According to r²SCAN+SOC, InBiO2 (space group P63/mmc) has a density of electronic states g(E) within roughly 0.2 eV on either side of the Fermi level of 0.157 states/eV per atom. At the r²SCAN level, Al₄NPAs₂ (space group No. 38) shows an a-axis lattice constant of 3.747 Å, a b lattice parameter of 7.518 Å, a c lattice constant of 10.56 Å, a crystal density of 3.379 g/cm³, a nearest-neighbor distance averaged over all atoms of 2.172 Å and a mean nearest-neighbor distance dNN(Al) of 2.101 Å.